Calculated properties

Q: What does PBEsol+D3(BJ) give for cubic La4As3N in Pm-3m (remark: doubtful: it includes the strain energy of another functional's geometry)?
A: The energy of mixing from LaN and LaAs in the Fm-3m structure is 260.1 meV/atom.

Task: estimate the MACE-MPA-0 (machine-learned potential) result for tetragonal La2AsN in P4/mmm.
Answer: energy of mixing from LaN and LaAs in the Fm-3m structure 360.2 meV/atom